Computed values

Compound, Symmetry, System, Method, Remark, Result
Ta3S5, P1, mobile electrons, r2SCAN + SOC, "The undoped crystal's own electrons and holes change the coefficient by 10 μV/K or more up to 10²⁰ per cm³ at 300 K, up to 10²¹ at 600 K and up to 10²¹ at 900 K, and the second set's often at heavier doping and lower temperature too. Those values, of which some even have their sign reversed, hang on the overlap, and on giving electrons and holes the same relaxation time. r2SCAN can close a real gap. HSE06 gives these bands no gap", "Seebeck coefficient (1e+18 cm⁻³ doping, 300 K) 5 μV K⁻¹; Seebeck coefficient (1e+19 cm⁻³ doping, 300 K) -3 μV K⁻¹; Seebeck coefficient (1e+20 cm⁻³ doping, 300 K) -57 μV K⁻¹; Seebeck coefficient (1e+21 cm⁻³ doping, 300 K) -36 μV K⁻¹"
Cu2HgGeSe2S2, Fmm2, -, r2SCAN meta-GGA, -, lattice vibrational free energy at 50 K 29 meV/atom; lattice vibrational free energy at 100 K 24 meV/atom; lattice vibrational free energy at 200 K 1 meV/atom; lattice vibrational free energy at 298 K -33 meV/atom; lattice vibrational free energy at 600 K -178 meV/atom; lattice vibrational free energy at 1000 K -431 meV/atom
Co3B7O13I, R3c, 600 K, r2SCAN+U, -, 50% quantile of the κ_L-weighted phonon frequency distribution for a 100 nm grain size 113 1/cm; 90% quantile of the κ_L-weighted phonon frequency distribution for a 100 nm grain size 572 1/cm
Se2O5, P21/c, electrons, HSE06 + SOC, -, (PF/τ)_max (300 K) 24 ×10¹⁰ W/(m K² s); (PF/τ)_max (600 K) 49 ×10¹⁰ W/(m K² s); (PF/τ)_max (900 K) 70 ×10¹⁰ W/(m K² s)
Pb2HgCrO6, P-1, -, r2SCAN+rVV10, -, largest phonon frequency in the Brillouin zone 943 1/cm; highest zone-centre LO frequency 943 1/cm; average phonon frequency 309 1/cm; Θ_D from the first moment of the phonon DOS 593 K; largest phonon band gap 199 1/cm; energy of zero-point lattice vibrations 57.5 meV/atom
ScSnSe3, Cmc2_1, p-type carriers, r2SCAN + SOC, "The undoped crystal's own electrons and holes change the coefficient by 10 μV/K or more up to 10²¹ per cm³ at 300 K, up to 10²¹ at 600 K and up to 10²¹ at 900 K, and the second set's often at heavier doping and lower temperature too. Those values, of which some even have their sign reversed, hang on the overlap, and on giving electrons and holes the same relaxation time. r2SCAN can close a real gap. HSE06 gives these bands no gap", (PF/τ)_max (300 K) 0.030 ×10¹⁰ W/(m K² s); (PF/τ)_max (600 K) 0.037 ×10¹⁰ W/(m K² s); (PF/τ)_max (900 K) 0.014 ×10¹⁰ W/(m K² s)
β-InSe, P6_3/mmc, -, r2SCAN meta-GGA, -, temperature derivative of the valence band maximum energy at 300 K without thermal expansion 0.08 meV/K; zero-point shift ΔE_VBM without lattice expansion 21 meV; fixed-lattice ΔE_VBM(300 K) 38 meV
Y3RhIn5, P-62m, -, r2SCAN meta-GGA, -, T_c assuming an effective Coulomb repulsion μ* of 0.10 0.00 K; T_c assuming an effective Coulomb repulsion μ* of 0.16 0.00 K
rock-salt LiBr, Fm-3m, -, r2SCAN meta-GGA, -, square root of the per-axis mean-square displacement (MSD) of Li at 0 K 0.112 Å; square root of the per-axis mean-square displacement (MSD) of Br at 0 K 0.051 Å
VSb3(PO4)6, P1, -, r2SCAN+U, -, average self-force constant of V 363 N/m; average self-force constant of Sb 628 N/m; average self-force constant of P 1010 N/m; average self-force constant of O 369 N/m
Ag3(SO4)F, P-43m, mobile electrons, HSE06 + SOC, -, "Seebeck coefficient (1e+18 cm⁻³ doping, 900 K) -532 μV K⁻¹; Seebeck coefficient (1e+19 cm⁻³ doping, 900 K) -336 μV K⁻¹; Seebeck coefficient (1e+20 cm⁻³ doping, 900 K) -154 μV K⁻¹"
ThOTe, P4/nmm, at 600 K, r2SCAN+rVV10, -, κ_L along a in a single 100 nm grain 2.8 W m-1 K-1; lattice thermal conductivity κ_L of an individual 100 nm crystallite along the b axis 2.8 W m-1 K-1; intragrain lattice thermal conductivity along c for a grain size of 100 nm 1.0 W m-1 K-1
ZnMn2SnO6, R3, -, r2SCAN+U, -, formation energy -1.9 eV atom⁻¹
ErAgW2O8, C2/m, 600 K, r2SCAN meta-GGA, -, κ_L along a in a single 100 nm grain 1.0 W m-1 K-1; lattice thermal conductivity κ_L of an individual 100 nm crystallite along the b axis 1.0 W m-1 K-1; intragrain lattice thermal conductivity along c for a grain size of 100 nm 1.1 W m-1 K-1
huanghoite-(Ce) (BaCe(CO3)2F), -, -, r2SCAN+U, -, specific heat at constant volume at 298 K 0.445 kJ/(kg K)
Ca6Se5S, C2/m, 600 K, r2SCAN+rVV10, -, cubic force at classical thermal amplitudes (% of harmonic) 25; % of heat-carrying phonon scattering from 4ph processes 14
ScTaSbO6, P4_2nm, -, r2SCAN meta-GGA, "has imaginary modes; may be too low, without LO-TO splitting", largest phonon frequency in the Brillouin zone 766 1/cm
Sr5Cr5O14, R-3m, -, r2SCAN+U, has imaginary modes; without LO-TO splitting, highest Γ-point phonon frequency 861 1/cm
Cd2P2Se6, R-3, 300 K, r2SCAN+rVV10, -, lattice thermal conductivity κ_L 1.3 W m-1 K-1; isotopically pure lattice thermal conductivity 1.3 W m-1 K-1; κ_ph with boundary scattering for 100 nm grains 0.98 W m-1 K-1; lattice contribution to the thermal diffusivity 0.84 mm²/s; C_V/V 1.54 MJ/(m³ K); specific-heat-weighted anharmonic phonon linewidth in percent of frequency 3.3
BaSr2Sb2, P-3m1, -, r2SCAN+rVV10, -, rate of change of the top mode's frequency with pressure 4.9 cm-1/GPa; Gruneisen parameter of the highest phonon mode 0.80; γ_min for phonon modes with ω ≥ 50 cm-1 0.1; K 23 GPa
CoInTeO6, P312, at 600 K, r2SCAN+U, -, cubic force at classical thermal amplitudes (% of harmonic) 18; % of heat-carrying phonon scattering from 4ph processes 7; percentage contribution of tunneling to thermal conductivity 3
BaSrAs6, Cm, -, r2SCAN + SOC, "The undoped crystal's own electrons and holes change the coefficient by 10 μV/K or more up to 10²⁰ per cm³ at 300 K, up to 10²⁰ at 600 K and up to 10²⁰ at 900 K, and the second set's often at heavier doping and lower temperature too. Those values, of which some even have their sign reversed, hang on the overlap, and on giving electrons and holes the same relaxation time. r2SCAN can close a real gap. HSE06 gives these bands a gap of 0.03 eV", "S (undoped, highest-σ direction, 300 K) 21 μV K⁻¹; S (undoped, highest-σ direction, 600 K) 16 μV K⁻¹; S (undoped, highest-σ direction, 900 K) 4 μV K⁻¹; Seebeck coefficient S of the undoped material at 300 K along the axis of second-highest conductivity 2 μV K⁻¹; Seebeck coefficient S of the undoped material at 600 K along the axis of second-highest conductivity 1 μV K⁻¹; Seebeck coefficient S of the undoped material at 900 K along the axis of second-highest conductivity 2 μV K⁻¹"
HoSF, P4/nmm, 300 K, r2SCAN meta-GGA, -, median free path ℓ of the phonons that carry heat 23 nm; median group velocity v_g of the heat carriers 2.7 km s⁻¹; median τ of heat-carrying phonons 7.2 ps
Gd3NbO7, P-1, -, r2SCAN meta-GGA, -, formation energy -3.6 eV atom⁻¹